DFT results

Neutral N at an interstitial site in Al2Nb2Ti3C3 (R-3m) (40-atom supercell, elemental reference states) was studied in HSE (remark: doubtful: it includes the strain energy of another functional's geometry), where its energy of formation equals -0.1 eV.